Computed values

At the HSE06 level, the (Sr_Zr–Ge_Zr) defect complex in monoclinic zirconium oxide (charge -1, spin 1/2, about C1 symmetry, nucleus: Zr with 7 O at 2.00 to 2.36 Å, 2.15 Å from the atom with the most spin) (remark: this charge is never the stable one; the isotropic part is numerically unsure by about 3 MHz; the isotropic part lacks core polarization) shows an isotropic ⁹¹Zr HFCC of 13.0 MHz.

At the DD-PBE0 on HSE06 geometries level, Al on Zr's site next to W on Hf's site in HfZrO4 [Pc] (polar orthorhombic phase, Hf and Zr in alternate (001) planes, charge 0, spin 1/2, about C1 symmetry, nucleus: Zr with 7 O at 2.03 to 2.31 Å, 3.45 Å from the atom with the most spin) (remark: hardly checked against measurements for such a metal; the isotropic part is numerically unsure by about 3 MHz; the isotropic part lacks core polarization) shows an isotropic ⁹¹Zr HFCC of -9.04 MHz.